First-principles data

Crystal	Symmetry	Case	Functional	Remark	Result
In4PAs3	#8	-	HSE06	-	calculated smallest direct gap 0.634 eV
CaZn3O4	R3m	-3.6% uniaxial strain along [11-20]	SevenNet-l3i5 (machine-learned potential)	-	volume 13 Å³/atom
W6GaAl	#200	-	LDA	doubtful: it includes the strain energy of another functional's geometry	energy of formation 0.0 eV/atom
HfTaNb5N7	Cm	-	PBEsol	-	volume 11 Å³/atom